First-principles data

| Compound | Space group | Functional | Remark | Theoretical minimum direct energy gap less the fundamental gap with the dielectric-dependent range-separated hybrid DD-RSH-CAM [eV] |
|---|---|---|---|---|
| ilmenite CdSnO3 | R-3 | DD-RSH-CAM with spin-orbit coupling | - | 0.04 |
| BaZnOSe | Cmcm | DD-RSH-CAM with spin-orbit coupling | - | 0.05 |
| CuCd2InS4 | I-42m | DD-RSH-CAM with spin-orbit coupling | - | 0.00 |
| MgAl$_2$SiN$_4$ | #121 | DD-RSH-CAM | - | 0.21 |
| AgV$_3$O$_8$ | #11 | DD-RSH-CAM with spin-orbit coupling | - | 0.06 |
| LaRhF$_6$ | #148 | DD-RSH-CAM with spin-orbit coupling | - | 0.08 |
| SrWN3 | P1 | DD-RSH-CAM with spin-orbit coupling | - | 0.30 |
| breyite (CaSiO3) | P-1 | DD-RSH-CAM | - | 0.00 |
| Zn$_3$Al$_2$SeS$_5$ | #8 | DD-RSH-CAM with spin-orbit coupling | - | 0.12 |
| Mg$_2$Al$_2$S$_5$ | #164 | DD-RSH-CAM | - | 0.16 |
| CuCd$_2$GaTe$_4$ | #82 | DD-RSH-CAM with spin-orbit coupling | - | 0.00 |
| PrLuO$_3$ | #62 | DD-RSH-CAM | 4f levels left out | 0.00 |
| InSiO3 | P-31m | DD-RSH-CAM with spin-orbit coupling | - | 0.19 |
| BaHgO2 | R-3m | DD-RSH-CAM with spin-orbit coupling | - | 0.00 |
| WS$_2$ | #194 | DD-RSH-CAM with spin-orbit coupling | - | 0.97 |
| cubic BaSnO3 | Pm-3m | DD-RSH-CAM with spin-orbit coupling | - | 0.33 |
| ZnAlON | #33 | DD-RSH-CAM with spin-orbit coupling | - | 0.04 |
| CdGaAsS | #160 | DD-RSH-CAM with spin-orbit coupling | - | 0.00 |
| Li$_5$AsSe$_4$Br$_2$ | #38 | DD-RSH-CAM with spin-orbit coupling | - | 0.10 |
| ordered Ga$_{0.5}$Al$_{0.5}$N | #33 | DD-RSH-CAM with spin-orbit coupling | - | 0.00 |
| beta-NaFeO2-type ZnGeN$_2$ | - | DD-RSH-CAM with spin-orbit coupling | - | 0.00 |
| cation-ordered rock-salt Li$_3$NbO$_4$ | - | DD-RSH-CAM with spin-orbit coupling | - | 0.00 |
| Mg$_2$In$_2$S$_5$ | #164 | DD-RSH-CAM with spin-orbit coupling | - | 0.00 |
| SrV$_2$O$_6$ | #62 | DD-RSH-CAM with spin-orbit coupling | - | 0.03 |